We ran CHGNet 0.3.0 (machine-learned potential) on Zr5Ru3 (space group P4/mmm) and found that its wavenumber of the lowest-lying optical phonon at the Brillouin zone centre (negative if imaginary) is 33.30 cm^-1.
When BaPdGa (space group P-6m2) is calculated with vdW-DF3-opt1, the formation energy from the elements is -0.62 eV atom⁻¹.
When barium silicide (space group P6/mmm) (+0.5% [11-20] uniaxial strain) is calculated with DFT-HSE06, the wavenumber of the lowest-lying optical phonon at the Brillouin zone centre (negative if imaginary) is -118.7 cm^-1.
When Cs6Au2I3Br (space group C2) is calculated with DFT-HSE06, the calculated energy gap is 3.78 eV.
We ran DFT-PBEsol on CaPdAu (space group Imma) and found that its bulk modulus B is 106 GPa.
We ran DFT-r2SCAN on LuInC3N6 (space group R3c) and found that its calculated energy gap is 3.28 eV.
We ran DFT-r2SCAN on Mo2RhNi (space group Pmmm) and found that its formation energy from the elements is -0.06 eV atom⁻¹.
When Mo2WAl (space group P4/mmm) is calculated with DFT (LDA), the elastic constant C13 is 214.6 GPa, the elastic constant C33 is 294.4 GPa, the elastic constant C44 is 88.14 GPa, the polycrystalline Poisson's ratio ν (Hill average) is 0.358, the polycrystalline longitudinal sound velocity is 5.524 km s⁻¹ and the transverse sound velocity vt of the polycrystalline aggregate is 2.599 km s⁻¹.
We ran r2SCAN+rVV10 on Au5Ag (space group P4/mmm) and found that its mean atomic volume is 17.2 Å³/atom.
When BaSrPtGa (space group R3m) is calculated with MACE-MPA-0 (machine-learned potential), the wavenumber of the lowest-lying optical phonon at the Brillouin zone centre (negative if imaginary) is 56.18 cm^-1.
When Li2AuH5 (space group I4mm) is calculated with DFT-HSE06, the mean atomic volume is 9.6 Å³/atom.
When Au2CuSn (space group R3m) is calculated with DFT-PBEsol, the density of states within about 0.2 eV of the Fermi energy is 0.351 states/eV per atom, the mean Fermi velocity ⟨vF⟩ is 9.522 10⁵ m/s, the Voigt–Reuss–Hill shear modulus is 12.10 GPa, the E_Hill is 35.01 GPa, the elastic constant C11 is 141.0 GPa and the elastic constant C12 is 106.8 GPa.
We ran TASK on BaHfAs2O8 (space group C2/m) and found that its calculated min. direct gap is 5.742 eV.
When MgLaCuAu (space group R3m) is calculated with r2SCAN+SOC, the density of states within about 0.2 eV of the Fermi energy is 0.652 states/eV per atom and the mean Fermi velocity ⟨vF⟩ is 4.803 10⁵ m/s.
When LaYRu2Co2B4 (space group C222) (+0.75% [100] uniaxial strain) is calculated with DFT-r2SCAN, the wavenumber of the lowest-lying optical phonon at the Brillouin zone centre (negative if imaginary) is 108.8 cm^-1.
We ran TM on GaPOTeSe2 (space group P1) and found that its formation energy from the elements is -0.58 eV atom⁻¹.